DFT results

amorphous In-Ga-Zn oxide (In:Ga:Zn = 3:1:1), O atom (neighbours Zn at 1.91 Å (which has 4 O), Zn at 1.97 Å (3 O), In at 2.04 Å (4 O); 2.39 Å from the defect) at an O vacancy (charge 0; the missing O was bonded to 2 In and 2 Zn; nearest metals Zn at 1.6 Å, Zn at 1.8 Å, In at 1.8 Å, In at 2.5 Å and Zn at 3.7 Å) / r²SCAN with half a core hole (remark: such values missed their lab check; a learned potential made the glass) / shift of the onset of the O K-edge absorption (relative to the same atom without the defect) -0.32 eV / shift of the centroid of the O K-edge absorption (relative to the same atom without the defect) -0.08 eV
clean (100) facet of TiC, ordered monolayer of the carboxylic acid C7H6O2 (R-COOH → RCOO* + ½ H2, R = phenyl) / r²SCAN+rVV10 on rev-vdW-DF2 geometries (remark: not checked against measurements; a small difference, which magnifies errors) / reaction energy per added molecule (on going from 3.06 to 3.57 per nm², negative if favourable) -1.6 eV / reaction energy per added molecule (on going from 3.57 to 4.29 per nm², negative if favourable) -1.7 eV
Cu2O [Pn-3m], Cl_O–Zn_Cu pair, most favourable atomic arrangement for each defect charge / HSE06 (remark: not checked against measurements) / transition level above valence band (+1/0) 0.72 eV / pressure coefficient of the transition level's height above the valence band (+1/0) -86 meV/GPa / pressure coefficient of the transition level's depth below the conduction band (+1/0) 110 meV/GPa
α-AlF3(01-12) carrying one AlF3 adspecies, added Al atom (originally bonded to 5 F) carrying 1 acnac (the surface has 1 F fewer; acnac = 4-iminopent-2-en-2-olate), simulation cell with a 1.92 nm² cross-section parallel to the surface / r²SCAN+rVV10 (remark: a state may be metastable) / Bader charge of the Al atom 2.62 e / total Bader charge of the ligands -0.78 e / outward displacement of the Al atom 0.57 Å / length of the Al atom's shortest bond to the surface 1.73 Å / number of the Al atom's remaining bonds to the surface 2